First-principles data

Compound & Symmetry & Theory & Result \\
\hline
Pt2SnTe3 & P-3m1 & r2SCAN+rVV10 & volume 25 Å³ per atom \\
Mg$_2$TeSe & I$\bar{4}$2d & r2SCAN+rVV10 & distance to the next valence band 0.04 eV \\
Sc$_3$MgNi$_8$ & R3m & r²SCAN & mean interband ε2 from 800 to 2500 nm 53 \\
Ga$_2$AlAsSe$_3$ & Cm & HSE06 & calculated band gap 1.4 eV \\
C$_{14}$H$_{34}$CuN$_4$O$_{18}$S$_2$ & P$\bar{1}$ & r2SCAN+rVV10 & formation energy -0.7 eV per atom \\
RaSiN$_2$ & Cmce & r2SCAN shifted to the HSE06 gap & refractive index at long wavelengths 2.18; electronic permittivity 4.75; refractive index at 589 nm 2.24; birefringence at long wavelengths 0.020; birefringence at 589 nm 0.022; Abbe number 26 \\
Sc$_2$HfC$_2$ & R$\bar{3}$m & r²SCAN & reflectance (450 nm) 41 %; reflectance (550 nm) 35 %; reflectance (633 nm) 36 %; reflectance (650 nm) 36 % \\
WO(AsO4) & C2/c & r2SCAN+U & elastic constant (C11) 276 GPa; elastic constant (C12) 39.6 GPa; elastic constant (C13) 113 GPa; elastic constant (C22) 51.4 GPa; elastic constant (C23) 36.6 GPa; elastic constant (C33) 254 GPa \\